Computed values

r2SCAN gives LiIrF6 in R-3 a calculated band gap Eg of 0.35 eV.
r2SCAN predicts that BaAuSb in P63/mmc has a ΔEf of -1.08 eV/atom.
r2SCAN gives Cs2TlF5 in Cmcm a crystallographic density Dx of 4.75 g cm⁻³ and an E_coh of 3.53 eV/atom.
optB86b-vdW gives SmHoIn2O6 in Amm2 a ΔEf of -2.69 eV/atom.
r2SCAN predicts that Na2TiTeO6 in P21/c has a crystallographic density Dx of 4.84 g cm⁻³, an energy relative to the most stable decomposition products of 18 meV per atom and an E_coh of 4.73 eV/atom.
the learned potential PET-MAD, at its own relaxed structure and not DFT's predicts that YBeC4 in I41/amd has a V (MLIP-relaxed) of 11.07 Å^3/atom, a formation energy after relaxation with a machine-learned potential only of -0.052 eV/atom and a ML-potential energy above competing phases at the potential's own optimised structure of 226 meV per atom.
PBE gives α-lithium aluminate a total magnetic moment per atom of 0.00 Bohr magnetons per atom.
PBE gives H3B7O9 in R3 a calculated band gap Eg of 5.72 eV.
r2SCAN+rVV10 gives AgBe3S4 in P-4m2 an atomic volume of 16.0 Å^3/atom.
r2SCAN gives stannite CuZn2InSe4 a crystallographic density Dx of 5.49 g cm⁻³, an energy relative to the most stable decomposition products of 5 meV per atom and an E_coh of 3.12 eV/atom.
r2SCAN+U predicts that ZnMnTiO4 in Imma has an atomic volume of 11.2 Å^3/atom.
r2SCAN+U+rVV10 gives ZrVCl6 in P-31c a crystallographic density Dx of 2.99 g cm⁻³ and an energy relative to the most stable decomposition products of -13 meV per atom.
r2SCAN gives BaPt3Al4 in P4/mmm an atomic volume of 19.8 Å^3/atom.
r2SCAN gives Mn2Fe2N in P4/mmm a highest magnetic moment on any atom of 3.08 Bohr magnetons, a Js of 2.46 T, an abs((N_↑ − N_↓)/(N_↑ + N_↓)) at EF of 40 % and a min(E_non-FM) − EFM of 57 meV per magnetic atom.
r2SCAN+rVV10 gives Ca(H2SO4)(SO4)·H2O in P-1 an atomic volume of 11.4 Å^3/atom.
r2SCAN predicts that Na3LaI6 in R3 has a crystallographic density Dx of 3.93 g cm⁻³, an energy relative to the most stable decomposition products of 22 meV per atom and an E_coh of 3.05 eV/atom.